According to transition-state theory on r2SCAN+rVV10, the reaction C2H3O2* + H2 → AcOH + H* at a full inhibitor layer of acetic acid (bound by AcOH + OH* → C2H3O2* + H2O; 3.4 per nm²) on amorphous SiO2 with 4.1 OH/nm² (1.45 nm² slab cell, gas phase at 10 Pa) (remark: this method missed its lab check on layers' densities and losses; one patch of a glass that a learned potential made; the slab has a lower form) has a common logarithm of k_des in s⁻¹ for the volatile product at 250 °C of 12.5 and a log10 of the reaction probability at 250 °C of -19.0.
According to HSE06, copper incorporated on the hafnium sublattice in ordered Hf0.5Zr0.5O2 (Pc, no. 7) (polar orthorhombic phase, Hf and Zr in alternate (001) planes, charge +1, spin 2, about C1 symmetry, nucleus: O with 1 Cu at 2.04 Å, 1 Zr at 2.38 Å and 1 Hf at 2.39 Å, 2.04 Å from the atom with the most spin, mean of 2 alike) (remark: this charge is never the stable one; a lower, rearranged state exists) has an atomic p spin population ρp (PAW sphere) of 0.787 electrons.